Simulation summary

ZrAuGe2 [P4/nmm] by r2SCAN => nearest-neighbour bond length d(Au–Ge) 2.76 Å, nearest-neighbour Ge–Ge distance 2.77 Å, nearest-neighbour bond length d(Zr–Ge) 2.84 Å
tetragonal Hf3CuZn12 [P4/mmm] by r2SCAN => nearest-neighbour bond length d(Cu–Zn) 2.59 Å, nearest-neighbour Zn–Zn distance 2.59 Å, nearest-neighbour bond length d(Hf–Zn) 2.80 Å
orthorhombic Y3Pd2Al9 [Immm] by r2SCAN => nearest-neighbour bond length d(Pd–Al) 2.54 Å, nearest-neighbour Al–Al distance 2.61 Å, nearest-neighbour bond length d(Y–Al) 3.10 Å
Mn4Rh4Pt5 [I4/m] by r2SCAN => nearest-neighbour bond length d(Mn–Pt) 2.67 Å, nearest-neighbour Rh–Rh distance 2.68 Å
Ca3YAl8 [P3m1] by r2SCAN => nearest-neighbour Al–Al distance 2.75 Å, nearest-neighbour bond length d(Ca–Al) 3.25 Å, nearest-neighbour bond length d(Y–Al) 3.25 Å
AuCu3-type YIn3 [Pm-3m] by r2SCAN => nearest-neighbour bond length d(Y–In) 3.26 Å
tetragonal MgNbMoO6 [P4_2nm] by r2SCAN+U => nearest-neighbour bond length d(Mo–O) 1.90 Å, nearest-neighbour bond length d(Nb–O) 1.93 Å, nearest-neighbour bond length d(Mg–O) 2.02 Å
rhombohedral Na3Tl3MgCl8 [R-3m] by r2SCAN+rVV10 => nearest-neighbour bond length d(Mg–Cl) 2.54 Å, nearest-neighbour bond length d(Na–Cl) 2.77 Å, nearest-neighbour bond length d(Tl–Cl) 3.16 Å
monoclinic Ba3Ga10GeO20 [C2/m] by r2SCAN => nearest-neighbour bond length d(Ga–O) 1.81 Å, nearest-neighbour bond length d(Ge–O) 1.87 Å, nearest-neighbour bond length d(Ba–O) 2.63 Å
Sc3IrZn [Cmcm] by r2SCAN => nearest-neighbour bond length d(Sc–Ir) 2.77 Å, nearest-neighbour bond length d(Sc–Zn) 2.80 Å
CaBiO2At [I4mm] by r2SCAN => nearest-neighbour bond length d(Bi–O) 2.25 Å, nearest-neighbour bond length d(Ca–O) 2.31 Å, nearest-neighbour bond length d(Ca–At) 3.57 Å
monoclinic La4BiTe2S [P2/m] by r2SCAN+rVV10 => nearest-neighbour bond length d(La–S) 3.00 Å, nearest-neighbour bond length d(La–Bi) 3.19 Å, nearest-neighbour bond length d(La–Te) 3.19 Å
RbCeMnTe3 [Cmcm] by r2SCAN+rVV10 => nearest-neighbour bond length d(Mn–Te) 2.70 Å, nearest-neighbour bond length d(Ce–Te) 3.19 Å, nearest-neighbour bond length d(Rb–Te) 3.66 Å
monoclinic ordered CaGa1.5Al0.5 [Cm] by r2SCAN => nearest-neighbour bond length d(Ga–Al) 2.63 Å, nearest-neighbour Ga–Ga distance 2.63 Å, nearest-neighbour bond length d(Ca–Ga) 3.06 Å
Li2TeS3 [P21/c] by r2SCAN => nearest-neighbour bond length d(Te–S) 2.36 Å, nearest-neighbour bond length d(Li–S) 2.52 Å
ZnAl2Te4 [Fd-3m] by r2SCAN+rVV10 => nearest-neighbour bond length d(Zn–Te) 2.65 Å, nearest-neighbour bond length d(Al–Te) 2.79 Å
tetragonal LaYCu2O2S2 [P4mm] by r2SCAN => nearest-neighbour bond length d(Y–O) 2.23 Å, nearest-neighbour bond length d(La–O) 2.36 Å, nearest-neighbour bond length d(Cu–S) 2.37 Å
tetragonal Rb2Pu2O5 [P4/mmm] by r2SCAN+U => nearest-neighbour bond length d(Pu–O) 2.15 Å, nearest-neighbour bond length d(Rb–O) 2.99 Å
TmYAg2Te4 [Cmm2] by r2SCAN+rVV10 => nearest-neighbour bond length d(Ag–Te) 2.87 Å, nearest-neighbour bond length d(Tm–Te) 2.98 Å, nearest-neighbour bond length d(Y–Te) 3.03 Å
tetragonal Li2Pt2Zn3Al [P-4m2] by r2SCAN => nearest-neighbour bond length d(Li–Zn) 2.58 Å, nearest-neighbour bond length d(Pt–Al) 2.59 Å, nearest-neighbour bond length d(Pt–Zn) 2.59 Å
orthorhombic ordered CaMg0.5Zn2.5 [Cmcm] by r2SCAN => nearest-neighbour Zn–Zn distance 2.52 Å, nearest-neighbour bond length d(Mg–Zn) 2.70 Å, nearest-neighbour bond length d(Ca–Zn) 3.05 Å
tetragonal LaPt2Ga2 [I4/mmm] by r2SCAN => nearest-neighbour bond length d(Pt–Ga) 2.52 Å, nearest-neighbour bond length d(La–Ga) 3.34 Å
monoclinic Tl2CaUSe4 [P2/m] by r2SCAN+rVV10 => nearest-neighbour bond length d(U–Se) 2.79 Å, nearest-neighbour bond length d(Ca–Se) 2.94 Å, nearest-neighbour bond length d(Tl–Se) 3.24 Å
tetragonal NiGaCrO4 [P4_122] by r2SCAN+U => nearest-neighbour bond length d(Ga–O) 1.85 Å, nearest-neighbour bond length d(Cr–O) 1.98 Å, nearest-neighbour bond length d(Ni–O) 2.04 Å